r2SCAN+rVV10 gives a T-phase (P42/nmc) ZrO$_{2}$ (112) film with 8 layers of metal ions and vacuum on both sides (indexed on a 3.6 × 3.6 × 5.2 Å cell, with 1 × (O replaced by 2 Cl) on each face per 37 Å² cell) (remark: not checked against measurements; it may have no barrier to the lower form; only metastable) a cation interlayer distance d_1,2, counted from the surface and averaged over the two sides of the slab of 1.621 Å, a cation interlayer distance d_2,3, counted from the surface and averaged over the two sides of the slab of 1.942 Å, a cation interlayer distance d_3,4, counted from the surface and averaged over the two sides of the slab of 1.784 Å and a cation interlayer distance d_4,5, counted from the surface and averaged over the two sides of the slab of 1.849 Å. r2SCAN+rVV10 predicts that an isolated slab with 5 metal-atom layers built from bulk ferroelectric Pca21 Hf$_{0.5}$Zr$_{0.5}$O$_{2}$ in the (111) orientation (polar axis c, Hf and Zr in alternate planes, at +3% biaxial strain, bare) (remark: not checked against measurements) has an interlayer spacing between cation layers 1 and 2 (numbered from the positively polarized surface) of 2.814 Å, an interlayer spacing between cation layers 2 and 3 (numbered from the positively polarized surface) of 2.871 Å, an interlayer spacing between cation layers 3 and 4 (numbered from the positively polarized surface) of 2.847 Å and an interlayer spacing between cation layers 4 and 5 (numbered from the positively polarized surface) of 2.820 Å. r2SCAN+rVV10 gives a freestanding polar orthorhombic (Pmn2_1) HfO$_{2}$ (100) slab with 5 cation layers (indexed on a 3.4 × 5.1 × 3.8 Å cell, bare) (remark: not checked against measurements) a cation interlayer distance d_1,2, counted from the surface and averaged over the two sides of the slab of 1.420 Å and a cation interlayer distance d_2,3, counted from the surface and averaged over the two sides of the slab of 1.805 Å. r2SCAN+rVV10 gives a free-standing (100)-oriented anatase TiO$_{2}$ film (I41/amd, 8 cation layers thick) (2×1 cell, with 4 HCl taken up on each face per 72 Å² cell) (remark: not checked against measurements) a cation interlayer distance d_1,2, counted from the surface and averaged over the two sides of the slab of 1.995 Å, a cation interlayer distance d_2,3, counted from the surface and averaged over the two sides of the slab of 1.818 Å, a cation interlayer distance d_3,4, counted from the surface and averaged over the two sides of the slab of 1.943 Å and a cation interlayer distance d_4,5, counted from the surface and averaged over the two sides of the slab of 1.845 Å. r2SCAN+rVV10 gives a freestanding GaN thin film with (100) surfaces and 6 cation layers derived from the Fm-3m rocksalt structure (bare) (remark: not checked against measurements) a cation interlayer distance d_1,2, counted from the surface and averaged over the two sides of the slab of 2.053 Å, a cation interlayer distance d_2,3, counted from the surface and averaged over the two sides of the slab of 2.117 Å and a cation interlayer distance d_3,4, counted from the surface and averaged over the two sides of the slab of 2.101 Å. r2SCAN+rVV10 predicts that a substrate-free GeO$_{2}$ film (tetragonal rutile, P42/mnm) with (101) orientation and 5 layers of cations (bare) (remark: not checked against measurements) has a cation interlayer distance d_1,2, counted from the surface and averaged over the two sides of the slab of 2.401 Å and a cation interlayer distance d_2,3, counted from the surface and averaged over the two sides of the slab of 2.415 Å. r2SCAN+rVV10 gives a freestanding 6-cation-layer (001) slab cleaved from bulk C2/m β-Ga$_{2}$O$_{3}$ (indexed on a 12.2 × 3.0 × 5.8 Å cell, bare) (remark: not checked against measurements) a cation interlayer distance d_1,2, counted from the surface and averaged over the two sides of the slab of 2.754 Å, a cation interlayer distance d_2,3, counted from the surface and averaged over the two sides of the slab of 2.990 Å and a cation interlayer distance d_3,4, counted from the surface and averaged over the two sides of the slab of 2.708 Å.